(011̄2)-oriented Hf₃Pt₂CuInGe₂ surface in P3m1 by DFT (r2SCAN) (remark: may be polar) → surface energy 2.00 J/m²
(0001)-oriented Na₃Li₈Ti₁₉WB₄₈ surface in P6/mmm by DFT (r2SCAN) → surface energy 0.22 J/m²
Ta19Pt3Zn8 in Cm, (20-1) surface by DFT (r2SCAN) → surface energy 2.40 J/m²
CaPaSb2 in P4/mmm, (001) surface by DFT (r2SCAN) → surface energy 0.64 J/m²
(010)-oriented GaAl₂N₃ surface in Cmc2₁ by r2SCAN+rVV10 → surface energy 2.44 J/m²
(112̄0)-oriented ScWN₃ surface in R3c by DFT (r2SCAN) → surface energy 1.65 J/m²
(010)-oriented TaWB₂ surface in Pmc2₁ by DFT (r2SCAN) → surface energy 3.04 J/m²
BN in R3m, (11-20) surface by DFT (r2SCAN) → surface energy 2.74 J/m²
(100)-oriented Ba₁₂Zn₁₂PdZrS₂₈ surface in I4/m by DFT (r2SCAN) → surface energy 0.61 J/m²
(001)-oriented TiVP₄ surface in Cm by DFT (r2SCAN) → surface energy 1.28 J/m²
(110)-oriented Ca₂Pt₂O₇ surface in Fd3̄m by DFT (r2SCAN) → surface energy 1.48 J/m²
(112̄4)-oriented ScBC surface in P6₃/mmc by DFT (r2SCAN) → surface energy 1.98 J/m²